Compound	Space group	Case	Functional	Remark	Result	experimental value
(110)-oriented tetragonal Mg1 Zn2 Zr1 surface	P4/mmm, #123	t$_{film}$ = 4.4 Å	DFT-HSE06	-	density of states within about 0.2 eV of the Fermi level 0.776 states/eV per atom	-
monoclinic B4 Ir3 Rh3 Sc2	P2/m, #10	point defect Pt$_\text{Ir}$ (site 1 of 2), 1 out of 6	BEEF-vdW	doubtful: it includes the strain energy of another functional's geometry	substitution energy 0.18 eV	-
trigonal C3 Hf5 N3 Zr1	P3m1, #156	-	DFT-HSE06	-	density of states within about 0.4 eV of the Fermi level 0.184 states/eV per atom	-
monoclinic Ag1 Bi1 O8 W2	C2/m, #12	neutral point defect v$_\text{O}$ (site 2 of 5), vs. pure elements, 24 atoms/cell	DFT-r2SCAN	-	defect formation energy 4.40 eV	-
(11$\bar{2}$0)-oriented trigonal Cu7 Pd2 surface	P$\bar{3}$1m, #162	t$_{film}$ = 6.8 Å	MEAM (force field)	-	surface energy 1.41 J/m²	-
tetragonal Mg1 Pt2 Zr2	P4/mbm, #127	neutral point defect v$_\text{Pt}$, vs. pure elements, 30 atoms/cell	DFT-PBEsol	-	defect formation energy 2.83 eV	-
rhombohedral Ge1 Si7	R$\bar{3}$m, #166	-	DFT-PBEsol	-	density of states within about 0.4 eV of the Fermi level 0.460 states/eV per atom	-
trigonal Cd5 S2 Se4 Zn1	P31m, #157	-	DFT-PBEsol	without LO-TO splitting	top optical phonon 282 cm⁻¹	-
LaRhSb2	P4/nmm	-	DFT-r2SCAN	-	lattice constant a 4.413 Å; lattice constant c 10.41 Å; density 7.949 g/cm³; mean distance to the nearest neighbour 2.933 Å; shortest distance between two atoms 2.637 Å	-
CsPdBr3	C2/c	-	N12	-	calculated smallest direct gap 0.926 eV	-
trigonal Mg1 S2 Se2 Zn3	P3m1, #156	point defect Te$_\text{S}$ (site 2 of 4), 1 out of 12	DFT-HSE06	-	calculated widest gap near the Fermi level 2.531 eV; calculated gap between filled and empty levels 2.531 eV	-
trigonal Co7 Rh2 Ru3	P3m1, #156	-	DFT-r2SCAN	-	density of states within about 0.4 eV of the Fermi level 0.955 states/eV per atom; spin polarisation near the Fermi level -25.67 %; largest spin moment on one atom 1.982 μB	-
orthorhombic As1 Ga2 In2 P3	Amm2, #38	neutral point defect v$_\text{P}$ (site 2 of 2), vs. pure elements, 32 atoms/cell	PET-OMat-S (machine-learned potential)	-	defect formation energy 2.17 eV	-
hexagonal Mo1 N4 Nb3	P$\bar{6}$m2, #187	neutral point defect v$_\text{N}$ (next to 3 Mo and 3 Nb), vs. pure elements, 32 atoms/cell	PET-MAD-S 1.6 (machine-learned potential)	-	defect formation energy 0.23 eV	-
orthorhombic Ge1 Hf2 O8 Ti1	Pmmm, #47	-	DFT-r2SCAN	-	calculated widest gap near the Fermi level 2.375 eV; calculated gap between filled and empty levels 2.375 eV	-
2H-Ag	-	point defect Li$_\text{Ag}$, 1 out of 36	DFT-r2SCAN	-	lattice constant a 2.896 Å; lattice constant c 4.758 Å; mean distance from the doped site to its 12 nearest neighbours 2.883 Å; change in volume per atom -0.383 %	-
hexagonal Au1 Si1 Y1	P6$_{3}$mc, #186	neutral point defect v$_\text{Si}$, vs. pure elements, 24 atoms/cell	WC	doubtful: it includes the strain energy of another functional's geometry	defect formation energy 2.13 eV	-
clinopyroxene CoGeO$_{3}$	-	neutral point defect v$_\text{O}$ (site 2 of 3), vs. pure elements, 40 atoms/cell	r²SCAN+rVV10	-	defect formation energy 3.72 eV	-
triclinic Nb1 O5 Se1	P1, #1	neutral point defect v$_\text{O}$ (site 5 of 10), supercell size: 28 atoms	DFT-PBEsol	-	mean outward shift of the defect site's first shell of neighbours 0.100 Å; largest shift of a host atom 1.510 Å	-
Ru2Ir3Zn	P4/mmm	(101) surface, 13.1 Å film	DFT-r2SCAN	-	mean distance to the nearest neighbour 2.610 Å; distance between the film's outermost nuclei 12.03 Å; shortest distance between two atoms 2.544 Å	-
orthorhombic Cd3 S1 Se3 Zn1	Amm2, #38	-	BEEF-vdW	-	volume 27.8 Å³ per atom	-
monoclinic Bi1 H1 O6 Se2	Cc, #9	ultrathin sheet, layer count 2	rVV10	doubtful	hole mass (harmonic mean over directions) 2.884 m_e	-
monoclinic Al1 As2 Ga3 N2	Cm, #8	neutral point defect Al$_\text{i}$, vs. pure elements, 32 atoms/cell	DFT-PBEsol	-	defect formation energy 0.62 eV	-
(10$\bar{1}$1)-oriented hexagonal TaB$_{2}$ surface	-	t$_{film}$ = 12.4 Å	r²SCAN+SOC	-	work function 4.39 eV	TaB2 (P6/mmm): work function = 4.09 eV (298 K)